Calculated properties

Ta₂S in P4/nmm, No. 129; OFR2; density of states within about 0.2 eV of the Fermi level: 0.548 states/eV per atom
Mg₅PdAg₄(101) in P4/mmm, No. 123, t_film = 12.7 Å; SOGGA; density of states within about 0.2 eV of the Fermi level: 0.340 states/eV per atom
Ti₂MoAl₃(100) in Cmmm, No. 65, t_film = 4.1 Å; r²SCAN+SOC; density of states within about 0.2 eV of the Fermi level: 0.898 states/eV per atom
Zr2In in C2/m; HSE06 hybrid DFT; density of states within about 0.2 eV of the Fermi level: 0.442 states/eV per atom
CaZn₂Al₂(110) in P4/nmm, No. 129, t_film = 4.1 Å; r²SCAN+D3(BJ); density of states within about 0.2 eV of the Fermi level: 0.523 states/eV per atom
Ti2Mo3 in R-3m, (11-20) surface, 8.8 Å film; r²SCAN+SOC; density of states within about 0.2 eV of the Fermi level: 0.923 states/eV per atom
Zr₅C₄ in R3̄m, No. 166; r²SCAN-L; density of states within about 0.2 eV of the Fermi level: 0.434 states/eV per atom
MnFe2Ni in R-3m, (11-20) surface, 3.6 Å film; HISS; density of states within about 0.2 eV of the Fermi level: 0.183 states/eV per atom; spin polarisation near the Fermi level: 15.80 %; largest spin moment on one atom: 4.163 μB
SrAu₂AgGe(100) in Imm2, No. 44, t_film = 8.8 Å; GGA-PBEsol; density of states within about 0.2 eV of the Fermi level: 0.388 states/eV per atom
SrAg₃Ga₂(100) in C2/m, No. 12, t_film = 14.8 Å; r2SCAN meta-GGA; density of states within about 0.2 eV of the Fermi level: 0.387 states/eV per atom
SrZnSn2 in P21/m, (010) surface, 11.3 Å film; r²SCAN+SOC; density of states within about 0.2 eV of the Fermi level: 0.391 states/eV per atom
NiAgCu₄Al₂ in R3m, No. 160; r²SCAN+rVV10; density of states within about 0.2 eV of the Fermi level: 0.297 states/eV per atom
V₂MoTe₆ in C2/m, No. 12, atomically thin sheet, 2L; rVV10 (remark: doubtful); density of states within about 0.2 eV of the Fermi level: 0.428 states/eV per atom
Pt₄Sn in Imma, No. 74; HSE06 hybrid DFT; density of states within about 0.2 eV of the Fermi level: 0.464 states/eV per atom
WAl, thin (001)-oriented layer, around 12 Å thick, {100} surface in the parent cubic setting; GGA-PBEsol; density of states within about 0.2 eV of the Fermi level: 0.211 states/eV per atom
ordered Ba₀.₅Sr₀.₅AgZn(112̄0) in P3̄m1, No. 164, t_film = 9.2 Å; HSE06 hybrid DFT (remark: doubtful); density of states within about 0.2 eV of the Fermi level: 0.425 states/eV per atom